Computed values

Compound; Symmetry; Case; Method; Remark; Result
A-type lanthanum oxide; -; Y_La, charge +1, spin 1/2, about C1 symmetry, nucleus: O with 1 Y at 2.26 Å and 3 La at 2.38 to 2.49 Å, 3.01 Å from the atom with the most spin; HSE; -; net p spin on the atom (in its PAW sphere) 0.029 electrons
C on Si's site near the interface of SiO2 on 4H-SiC(1-100); -; 1.3 Å into the amorphous SiO2 from interface 1, at a site bonded to 4 O; HSE; one site in one model; "net spin moment (charge state +1) 1 μB; length of the C atom's shortest bond, to O (charge state +1) 1.284 Å; intrinsic atomic orbital (IAO) charge of the C atom (charge state +1) 0.81 e; largest Hirshfeld spin of one atom, on O (charge state +1) 0.75 μB"
CeO2; Fm-3m; fluorite-type structure, in tension along [100], other stresses relaxed; r²SCAN; "run without spin, though a magnetic state lies lower at the highest stress; past the first instability in r2SCAN"; "transverse strain (perpendicular to the load and to [010], at 22.5% tensile strain) -3.2 %; transverse strain (perpendicular to the load and to [010], at 25% tensile strain) -3.3 %; transverse strain (perpendicular to the load and to [010], at 27.5% tensile strain) -3.4 %; transverse strain (perpendicular to the load and to [010], at 30% tensile strain) -3.4 %; transverse strain (perpendicular to the load and to [010], at 32.5% tensile strain) -3.4 %; transverse strain (perpendicular to the load and to [010], at 35% tensile strain) -3.4 %"
polar Pca2₁ phase of HfO2 with 6.25 cat.% La and compensating vacancies on 1.56% of O sites, the La filling adjacent cation planes perpendicular to b in turn; -; no applied stress, Hf30La2O63 supercell, polarization reversed uniformly by way of the tetragonal phase; r2SCAN+rVV10; "not checked against measurements; the tetragonal structure is distorted"; "switching barrier 75.1 meV per formula unit; energy of the reversed state relative to the start, with the dopants left in place 28.5 meV per formula unit; spontaneous polarization (half the charge switched along c) 48.3 μC/cm²"
dititanium nitride (Ti2N); P4_2/mnm; Sc_Ti; RPBE on r2SCAN geometries; not checked against measurements; solution energy (against bulk Sc and bulk Ti) 0.45 eV
Be on Ni's site in amorphous Ni60Nb40; -; mean over sites; RPBE on r2SCAN geometries; "not checked against measurements; a learned potential made the glass; only 2 sites gave a value"; substitution energy (against bulk Be and bulk Ni) 0.03 eV
α-cristobalite SiO2(101) with 4.9 single silanols per nm²; -; band of the symmetric C-H stretch of CH3 bonded to Si (3 modes per cell) at the reacting site before the step O-SiMe3* + AlMe3 → O-AlMe2* + SiMe4 (earlier: SiMe3(NMe2) binds at O-H and loses NMe2 as HNMe2), 1.6 nm² cell; rev-vdW-DF2; such values missed their lab check in r2SCAN+rVV10; harmonic wavenumber (intensity-weighted mean) 2931 cm-1
reaction of VCl4 with SiH4 to form V(SiH3)Cl3 and HCl in the gas phase; -; -; ωB97X-D3(BJ); -; "V-Si distance (new bond in the first product) 2.44 Å; V-Si Mayer bond order (new bond in the first product) 0.93; Hirshfeld charge on the V in the first product 0.27 e; H-Cl distance (new bond in the second product) 1.28 Å; H-Cl Mayer bond order (new bond in the second product) 0.99"
NH2 on Ru(10-15) in the presence of preadsorbed EtCp (1.8 ligands/nm²); -; surface cell area 1.69 nm²; optB88-vdW//rev-vdW-DF2; "the same calculation in rev-vdW-DF2 missed its lab check on clean surfaces; the clean surface's cell may differ in width"; change in adsorption energy from the clean surface (positive if weaker) 0.17 eV
β-Si3N4(0001) with 6.0 NH2 and 6.0 NH per nm²; -; "N atom (in NH; bonded to H, and to N of the surface; accepting an H bond from N) of reacted atomic N (turned into NH (with H from the slab, on N)), coverage 0.67 per nm²"; r2SCAN ΔSCF on r2SCAN+rVV10 geometries; "not checked against measurements; other products may be lower; less sure, as electrons probably drifted into a level that the hole pulls down; about the mean of a spin-split line"; "core-level N 1s binding-energy shift (relative to N bonded to 3 H in gaseous NH3) -2.97 eV; final-state (screening) part of the N 1s shift (relative to N bonded to 3 H in gaseous NH3) -3.06 eV"
silicon carbide (SiC); F-43m; Ta substituting for Si at the Si-core Lomer edge dislocation, Burgers vector 1/2⟨110⟩, line along ⟨110⟩, glide plane (001), core structure: 5/7 ring, one defect per 12.3 Å of line; HSE06 on r2SCAN geometries; "the same calculation in r2SCAN missed its lab check in Si; the crystal between the cell's cores is strongly sheared"; binding energy to the dislocation (positive if they attract, charge +1) 1.47 eV
Ni2Al3; P-3m1; free-standing (11-20) nanofilm (thickness 0.8 nm), 4-layer slab; r²SCAN; this method missed its lab check on elements' work functions; work function 4.75 eV
SnF4(001) facet; -; reaction SnBr3* + F* + SiBr4(g) → SnBr4* + SiFBr3(g) at a top Sn atom (originally bonded to 6 F), 1.65 nm² surface cell; r2SCAN+rVV10; "not checked against measurements; a state may be metastable"; reaction energy of the ligand's uptake -0.49 eV
reaction Si2Cl6* → 2 SiCl3* on Ni-terminated δ-Ni2Si(100) (axes b < a < c) precovered with 22.9 Ni per nm²; -; surface cell area 1.05 nm²; r2SCAN+rVV10//rev-vdW-DF2; "the same calculation in rev-vdW-DF2 missed its lab check on clean surfaces' barriers; may include the slab's own magnetism; the path may rise further; only an estimate, as no saddle converged; further bonds break past the saddle"; "activation barrier from the adsorbed reactant 0.39 eV; energy of the transition state relative to the gas-phase reactant -1.14 eV"
initially bare Mo(100), then modified (added N: 1.3 per nm²); -; recoil ejection of Mo from the surface, kick along the outward normal to the Mo atom, which has 9 Mo-Mo and 1 Mo-N bonds to the surface and lies 0.60 Å below the highest atom, 0.79 nm² cell at 0 K, one trajectory after a recoil of 6.792 eV; r2SCAN molecular dynamics; -; "kinetic energy of the Mo along the normal (at 169.25 fs) 0.53 eV; kinetic energy of the Mo along the normal (at 222.58 fs) 0.35 eV"
isolated Mn adatom on Au(111) under 3% biaxial tensile strain; -; -; GGA-PBEsol; the same calculation in r2SCAN+rVV10 missed its lab check on metal adatoms; adsorption energy from the free atom (negative if bound) -3.176 eV